First-principles data

| Crystal | System | Theory | Remark | Thermodynamic threshold energy at 0 K [eV] |
|---|---|---|---|---|
| gas-phase dissociative ionization e⁻ + Me2CO → CH3CO + CH3⁺ + 2 e⁻ | parent molecule: acetone | CCSD(T)//ωB97X-D3(BJ) | - | 13.37 |
| gas-phase dissociative electron attachment e⁻ + VCl3(NMe2) → VCl3 + NMe2⁻ | - | r2SCAN-D4//ωB97X-D3(BJ) | not checked against measurements | 2.54 |